Calculated properties

When nitrogen as an impurity at the asymmetrical 70° (10 -6 -4 1)//(8 -6 -2 -9) boundary in h.c.p. ruthenium (lowest-energy configuration found, 1.99 solute atoms/nm²) is calculated with r²SCAN + Landauer transport (remark: this method missed its lab check on pure metals' clean boundaries; a lower structure may exist), the solute contribution to the specific grain boundary resistance is 0.012 fΩ m², the RA product is 0.771 fΩ m², the mean electron reflection probability for incidence from the (10 -6 -4 1) grain is 52.0 %, the mean electron reflection probability for incidence from the (8 -6 -2 -9) grain is 57.8 % and the ballistic Landauer conductance per unit area is 0.7116 ×10¹⁵ S/m². When a Ga atom (neighbours O at 1.82, 1.83 and 1.85 Å; H at 1.62 Å; nearest metal Zn at 3.16 Å; 1.62 Å from the defect) at an O vacancy holding one H (charge -1; as H on metal; the missing O was bonded to 2 In and 1 Ga; nearest metals Ga at 1.7 Å, In at 1.9 Å, Ga at 3.3 Å, Zn at 3.6 Å and In at 3.7 Å) in amorphous InGaZnO4 of low density (4.75 g/cm³) is calculated with LAK ΔSCF on r²SCAN geometries (remark: not checked against measurements; a learned potential made the glass; it may ionize in a larger cell; metals trap two of the electrons, and in HSE06 such forms are almost never as stable as charge +1; without the cell's charged background, about 0.2 eV higher per unit of positive charge), the Ga 2p chemical shift in binding energy, referenced to the average of all Ga sites in the defect-free film is -0.35 eV. We ran transition-state theory on PBEsol with r²SCAN+rVV10's prefactor on an adsorbed Mo monomer on Cu(100) stretched biaxially by 3% (remark: not checked against measurements) and found that its single-path hopping rate in the most favourable direction at 25 °C is 45 s⁻¹, its single-path hopping rate in the most favourable direction at 100 °C is 6600 s⁻¹, its single-path hopping rate in the most favourable direction at 250 °C is 2e+06 s⁻¹ and its single-path hopping rate in the most favourable direction at 400 °C is 4.6e+07 s⁻¹. When the reaction (Cp)* → cyclo[CCHCHCHCH]* + H* on N-terminated ε-TaN(10-11) is calculated with rev-vdW-DF2 (remark: this method missed its lab check), the activation barrier relative to the adsorbed reactant is 0.79 eV. We ran r²SCAN on an O atom (neighbours Ga at 1.81 Å (which has 4 O), Zn at 1.86 Å (2 O), Zn at 1.96 Å (4 O); 5.73 Å from the defect) at an O vacancy holding one H (charge 0; as H on metal; the missing O was bonded to 1 Ga and 2 Zn; nearest metals Ga at 1.8 Å, Zn at 1.9 Å, Zn at 2.1 Å, Zn at 3.0 Å and Ga at 3.4 Å) in amorphous Ga-Zn oxide (Ga:Zn = 1:2) (remark: not checked against measurements; a learned potential made the glass; this form is never the stable one in HSE06) and found that its ¹⁷O isotropic hfcc is -40.2 MHz, its smallest-magnitude principal component of the oxygen-17 hyperfine interaction is -30.0 MHz, its ¹⁷O hyperfine coupling A_yy (intermediate-magnitude principal value) is -30.5 MHz and its oxygen-17 principal hyperfine parameter A of largest magnitude is -60.3 MHz. When Ag on the Zr site in monoclinic ZrO2 (energetically preferred configuration in each charge state) is calculated with HSE (remark: the supercell may bias an open shell's anisotropy; not checked against measurements), the strain derivative of the defect formation energy, dE_f/dε, for biaxial tension in the (001) plane, q = -2, E_F at the VBM is -244 meV/% and the formation energy change per unit tensile strain under [100] uniaxial stress, q = -2, E_F at the valence band maximum is -83 meV/%. When *BH2OC(CF3)(CHC(CF3)(O)) dissociation to *hfac + *BH2 on Ir(211) (hfac: hexafluoroacetylacetonate) is calculated with harmonic transition-state theory on optB88-vdW//rev-vdW-DF2 (remark: the same calculation in rev-vdW-DF2 missed its lab check on barriers; a lower path, on which other bonds change too, may exist; the barrier may be far too high, as the path may not begin at the reactant's lowest pose; further bonds break past the saddle), the log10(k_rev/s⁻¹) at 300 °C, per site at unit coverages is 4.4 and the log₁₀ of the surface reaction probability per collision from the gas phase at 300 °C is 0.0. We ran GGA-PBEsol on randomly placed H atoms on C sites in TiC [Fm-3m] (12.0 per 100 lattice sites, or 24% of the C sites) and found that its crystallographic density D_x is 4.80 g/cm3 and its (V − V_perfect)/V_perfect at equal number of lattice sites (uncertainty ≥ 0.5 pp) is -0.3 %. When the reaction 10/13 Al3Ta(s) + Ta(CH3)3Cl2(g) → 0.4103 Al4C3(s) + 23/13 TaC(s) + 1/3 [AlCl3]2(g) + 9/2 H2(g) is calculated with RPBE//rev-vdW-DF2 (remark: this method missed its lab check, putting depositions too far uphill), the ΔE_rxn (electronic) is -0.74 eV, the ΔG at 200 °C with each gas at 1 bar is -3.33 eV, the ΔG at 300 °C with each gas at 1 bar is -3.70 eV and the ΔG at 400 °C with each gas at 1 bar is -4.07 eV. We ran PBEsol (partly with r²SCAN force constants) + T-matrix and Boltzmann transport on Ga on the In site in InAs (uncharged defects at 1E20/cm3, 300 K, relaxation-time approx.) (remark: the same calculation in r2SCAN missed its lab check; the host's gap nearly or wholly closes in this functional) and found that its upper cutoff frequency for 50% of the cumulative phonon thermal conductivity is 0.95 THz and its MFP below which phonons contribute 50% of the lattice thermal conductivity is 340 nm. When a P interstitial in C40 MoSi2 (growth conditions chosen to minimise the dopant's formation energy, P chemical potential -0.27 eV referenced to the element) is calculated with r²SCAN with HSE06 band edges (remark: an unsure finite-size correction; a lower state may be missing; not checked against measurements), the charge-state -1 formation energy (E_F at the VB maximum) is 7.68 eV, the charge-state -2 formation energy (E_F at the VB maximum) is 8.43 eV and the formation energy for E_F in the middle of the band gap is 7.42 eV. When the intermediate in the aqueous cleavage of the Ga-As bond of Ga(OH)2(H2O)-AsH2 (a cluster model of GaAs) by acid hydrolysis with H3O⁺ (3 further explicit waters, etchant at 1 mol/L, hydrolysis; at this point: with the bond whole and no new group other than water on the metal) is calculated with B3LYP-D4/C-PCM, the Ga–As distance to the leaving group is 2.463 angstrom. When an O atom (bonded to 4 Zn; 3.58 Å from the defect) at interstitial H (charge -1; as a hydroxyl; nearest metals Ga at 2.4 Å, Zn at 2.5 Å, Zn at 2.6 Å, Zn at 2.7 Å and Ga at 2.9 Å) in non-crystalline In–Ga–Zn oxide with [In]:[Ga]:[Zn] = 1:3:6 is calculated with LAK on r²SCAN geometries (remark: such values missed their lab check; a learned potential made the glass; metals trap two of the electrons, and in HSE06 such forms are almost never as stable as charge +1; includes a lasting rearrangement of the glass), the ¹⁷O quadrupolar coupling constant C_Q is 0.69 MHz. When splitting of chemisorbed SiFI3 into adsorbed SiFI2 and an iodine adatom on Si-terminated CoSi2(111) is calculated with RPBE//rev-vdW-DF2 (remark: not checked against measurements), the reaction energy with each species adsorbed separately is -1.05 eV. When H3O⁺-assisted hydrolysis of Si(OH)3–OSi(OH)3 (a cluster mimicking SiO2) at the Si–O bond in water (no further explicit waters, etchant at 1 mol/L, associative path) is calculated with ωB97M-V/SMD//B3LYP-D4 (remark: this method missed its lab check; with so few waters the separated reactants lie too high, so the etchant seems too reactive), the gas-phase electronic term ΔE‡_gas of the Gibbs energy of activation at 25 °C is 47.1 kJ mol⁻¹, the implicit solvation term in ΔG‡ (25 °C) is 49.9 kJ mol⁻¹, the ΔZPE term of the free-energy barrier ΔG‡ at 25 °C is -8.3 kJ mol⁻¹, the thermal enthalpy correction to ΔG‡ (excluding ZPE) at 25 °C is 2.3 kJ mol⁻¹ and the entropy term (-TΔS) of the free energy barrier at 25 °C is -3.2 kJ mol⁻¹. We ran optB88-vdW//rev-vdW-DF2 on acac* + NH3* → Hacac* + NH2* on Rh(111) (Hacac: acetylacetone (enol), acac: acetylacetonate) (remark: the same calculation in rev-vdW-DF2 missed its lab check) and found that its activation barrier with respect to the separately adsorbed reactants is 0.90 eV. When Ni on Si's site in TiSi2 [Cmcm] (the 4c Si site whose nearest neighbor is Si at 2.51 Å) is calculated with r²SCAN, the relaxation volume in a 216-site supercell is -4.1 Å^3, the d_min(defect–Si) is 2.38 angstrom, the off-centre displacement of the Ni defect atom from its site is 0.09 angstrom and the Bader charge on the Ni point-defect atom is -0.54 e. When the gas-phase ion-pair formation e⁻ + Ta(tBu)Cl4 → Ta(tBu)Cl3⁺ (rearranged) + Cl⁻ + e⁻ is calculated with B2GP-PLYP-D3(BJ)//ωB97X-D3(BJ) (remark: not checked against measurements), the thermochemical reaction threshold ΔE(0 K) is 6.65 eV. When the gas-phase reaction Fe(PF3)3 → Fe(PF3)2 + PF3 is calculated with ωB97M-V//PBE0-D3(BJ) (remark: this method missed its lab check), the DH_298 (bond dissociation enthalpy) is 143.9 kJ mol⁻¹, the Δ_rG (298 K, 1 bar) is 89 kJ mol⁻¹, the Δ_rG (500 K, 1 bar) is 50 kJ mol⁻¹ and the Δ_rG (700 K, 1 bar) is 11 kJ mol⁻¹. When the aqueous cleavage of the Si-O bond of SiF3-OSi(NH2)3 (a cluster model of silicon oxynitride) by HF2⁻ (3 further explicit waters, etchant at 1 mol/L, an alternative to the lowest path found, associative path) is calculated with ωB97M-V/C-PCM//B3LYP-D4 (remark: this method missed its lab check; rough, as a constrained structure stands in for a saddle), the effective activation Gibbs energy at 25 °C (maximum rise above the lowest preceding minimum, reactants included) is 65.5 kJ mol⁻¹. When gaseous IrCl4⁻ (triplet, anion of: iridium tetrachloride) is calculated with ωB97M-V//ωB97X-D3(BJ) (remark: the singlet is spin-contaminated, so the true gap is probably about twice this), the S–T gap E_singlet − E_triplet (without ZPVE) is 0.30 eV. We ran r²SCAN+rVV10 on the reaction [C4H10O3Si]H* + RuO4 → [C4H10O3Si]RuO3(OH)* at a full inhibitor layer of butyltrihydroxysilane (bound by Si(nBu)(OH)3 → SiC4H11O3* + H*; 2.8 per nm²), less one molecule per cell, on methylated amorphous SiO2 with 2.8 × 10¹⁴ Si-CH3/cm² and 1.4 × 10¹⁴ OH/cm² (SiOCH model) (cell footprint 1.45 nm²) (remark: not checked against measurements; one patch of a glass that a learned potential made; the slab may have a lower form) and found that its E(adsorbed products) − E(separated reactants) is 0.25 eV. We ran DFT-LDA on (Y + Ta)-doped rutile TiO2 (8-f.u. cell, Ti sites substituted with 1 Y and 1 Ta) (lowest-energy configuration found, relaxed at zero stress, space group Cm, ideal rutile axes a ≤ b, single domain, clamped, 0 K) (remark: the same calculation in r2SCAN+rVV10 missed its lab check; the cell is polar, so this may be a frozen ferroelectric's response; undoped rutile TiO2 comes out much too soft) and found that its Tr(ε_static)/3 is 113, its static dielectric constant ε_0 in the a direction is 119, its static ε_r along b is 119 and its static relative permittivity along the c axis is 99.6. When methoxo(methyl)bis(methylcyclopentadienyl)hafnium adsorbed on a full inhibitor layer of butylphosphonic acid (bound by BuPO3H2 + OH* → PC4H10O3* + H2O; 3.3 per nm²) on amorphous HfO2 surface bearing 6.7 OH groups per nm² (supercell area 1.19 nm², p_gas = 10 Pa) is calculated with transition-state theory on rev-vdW-DF2//r²SCAN+rVV10 (remark: not checked against measurements; one patch of a glass that a learned potential made; with estimated vibrations), the base-10 logarithm of the equilibrium fractional coverage of the intact adsorbate at 250 °C, without reactions is -8.0. When La-doped polar orthorhombic Hf0.5Zr0.5O2 (Pca2₁) with La on 6.25% of cation sites and charge-compensating vacancies on 1.56% of O sites (in-plane lattice fixed to the polar phase's (001) plane at +1% biaxial strain, most stable orientation of this phase, one Hf15Zr15La2O63 special quasirandom structure) is calculated with HSE06 on r²SCAN+rVV10 geometries (remark: not checked against measurements), the highest occupied state relative to that of the polar Pca2_1 film (anion alignment) is -0.01 eV and the anion-aligned conduction band edge, with the polar Pca21 film's conduction band edge as zero is 0.05 eV. We ran r²SCAN-D4//ωB97X-D3(BJ) on the prereaction complex for the ligand exchange MoO2F2(g) + Al(CH3)3(g) → MoO2(CH3)F(g) + Al(CH3)2F(g) (singlet spin state) (remark: not checked against measurements) and found that its relative enthalpy at 298 K (vs. separated reactants) is -62.5 kJ mol⁻¹. When Cu on the Ti site in rutile TiO2 [P42/mnm] (charge 0, spin 3/2, about C1 symmetry, nucleus: Ti with 6 O at 1.88 to 2.10 Å, 3.49 Å from the atom with the most spin) is calculated with r²SCAN on HSE06 geometries (remark: a lower, rearranged state exists), the net spin within the atom's Voronoi cell is 0.000 electrons. When coherently strained Re on Nb(110) is calculated with r²SCAN+rVV10 (remark: this method missed its lab check on wetting), the film growth energy per atom for ML 1 with unstrained bulk metal as the reference (negative sign = wetting) is 0.33 eV, the layer 2 addition energy per atom, relative to the equilibrium bulk metal is 0.62 eV, the layer 3 addition energy per atom, relative to the equilibrium bulk metal is 0.15 eV, the Δγ = (E_ML/sub − E_sub − N E_bulk)/A is 0.68 J/m2, the binding energy per atom of the first monolayer relative to free atoms (positive = bound) is 7.64 eV and the subsurface burial energy of the first monolayer, per atom (negative if burial is favored) is -0.57 eV. We ran r²SCAN on the N_O defect in a-In-Ga-O (In/Ga = 1/1) (in place of an O atom that had three Ga nearest neighbors at 1.85, 1.88 and 2.04 Å) (remark: a learned potential made the glass; not checked against measurements, and a related check on crystals missed; a single hole may be bound too weakly; one site in one model) and found that its donor ionization energy (+/0) is 0.10 eV, its (0/-) defect level below the bottom of the conduction band is 0.56 eV, its (+/0) defect level above the top of the valence band is 1.64 eV and its acceptor ionization energy (0/-) is 1.18 eV. We ran ωB97M-V//ωB97X-D3(BJ) on NClBr⁻(g, loosely bound complex) → NBr(g) + Cl⁻(g) (remark: not checked against measurements) and found that its fragmentation energy at 0 K is 0.78 eV. We ran RPBE + defect scattering theory on an Al antisite on the Os site in OsAl [Pm-3m] (remark: not checked against measurements; spin-orbit coupling would change it) and found that its Δρ_0/c in the dilute limit is 7.81 μΩ cm per at.%. When Ba-doped polar orthorhombic HfO2 (Pca2₁) with Ba on 3.12% of cation sites and charge-compensating vacancies on 1.56% of O sites ((111) film, -2% biaxial strain, Hf31BaO63 SQS cell, homogeneous polarization switching via Pbcm with O crossing the cation planes) is calculated with r²SCAN (remark: the same calculation in r2SCAN+rVV10 missed its lab check; real films switch at far lower fields), the intrinsic E_c from the steepest slope of the path (forward) is 18.7 MV/cm and the intrinsic E_c from the steepest slope of the path (backward) is 21.6 MV/cm.